Calculated properties

Task: estimate the r²SCAN result for Ca2O6PtRu [#12].
Answer: calculated band gap with SOC 0.06 eV

Q: What does r²SCAN+rVV10 give for As2CsLiSi [#67]?
A: The ΔH_f is -0.53 eV/atom.